Crystal, Space group, System, expt., Functional, Remark, Result
R-MnO2, -, -, "formation enthalpy -520.1 kJ/mol (orthorhombic, 298 K)", DFT-LDA, not the ground state, heat of formation -1.89 eV/atom
La2CuAl7, "P4mm, No. 99", "iron incorporated on the copper sublattice, site fraction 1/4", -, r²SCAN+rVV10, doubtful: it includes the strain energy of another functional's geometry, substitution energy E_sub 1.29 eV
SiGe7, "P-43m, No. 215", -, -, SevenNet-0 (machine-learned potential), -, volume per atom 23.2 A^3/atom
cubic ReO3, -, "vanadium incorporated on the rhenium sublattice, site fraction 1/8", -, r2SCAN meta-GGA, "doubtful: the k-mesh, or the interpolation on it, may be too coarse", electronic density of states near the Fermi level (within about 0.4 eV) 0.206 states/eV per atom